| Compound | Space group | System | Method | Remark | E<sub>surf</sub> [J m⁻²] | lab value |
|---|---|---|---|---|---|---|
| In2AlP3 | Imm2 | (010) surface, 12.2 Å film | PBEsol | - | 0.7 | - |
| Ti | P6/mmm | (0001) surface, 6.5 Å film | LDA | doubtful: it includes the strain energy of another functional's geometry | 2.2 | Ti (phase not stated): mean surface energy 1.69 J/m² (at melting point) |
| Mo<sub>2</sub>Co | I4/mcm | (101) surface, 3.7 Å film | EAM (force field) | - | 2.3 | - |
| YIn<sub>2</sub>Cu<sub>3</sub>O<sub>6</sub> | C2/m | (010) surface, 10.1 Å film | PBEsol | - | 0.9 | - |
| BaIr2P2 | I4/mmm | (101) surface, 11.3 Å film | rSCAN | doubtful: it includes the strain energy of another functional's geometry | 0.9 | - |
| Cu | - | (110) surface, 11.3 Å film | LDA | doubtful: it includes the strain energy of another functional's geometry | 2.1 | Cu (Fm-3m): mean surface energy 1.65 J/m² (solid-vapor) |
| CdZnS2 | R3m | (11-20) surface, 7.9 Å film | PET-OMat-S (machine-learned potential) | - | 0.3 | - |
| In<sub>2</sub>PAs | R3m | (11-20) surface, 6.3 Å film | MACE-MPA-0 (machine-learned potential) | - | 0.5 | - |
| MgZn<sub>3</sub>O<sub>4</sub> | P3m1 | (11-20) surface, 4.8 Å film | LDA | - | 1.4 | - |
| Al<sub>3</sub>BP<sub>4</sub> | Cm | (010) surface, 3.7 Å film | PBE+D3(BJ) | doubtful: it includes the strain energy of another functional's geometry | 0.9 | - |
| In<sub>3</sub>PAsSb | P3m1 | (11-20) surface, 4.3 Å film | PBE | doubtful: it includes the strain energy of another functional's geometry | 0.3 | - |
| zinc-blende ZnS | F-43m | (110) surface, 9.5 Å film | Stillinger-Weber (force field) | - | 1.2 | - |
| GaAlN<sub>2</sub> | Pmn2<sub>1</sub> | (100) surface, 9.4 Å film | PBE | doubtful: it includes the strain energy of another functional's geometry | 2.0 | - |
| MnCoSi | Pnma | (100) surface, 8.4 Å film | BLYP | doubtful: it includes the strain energy of another functional's geometry | 1.8 | - |
| Ta<sub>4</sub>NbC<sub>5</sub> | C2/m | (100) surface, 9.1 Å film | r2SCAN | doubtful: it includes the strain energy of another functional's geometry | 3.4 | - |
| Cr<sub>3</sub>NiSb<sub>4</sub> | P-3m1 | (10-10) surface, 10.3 Å film | MACE-MPA-0 (machine-learned potential) | - | 0.8 | - |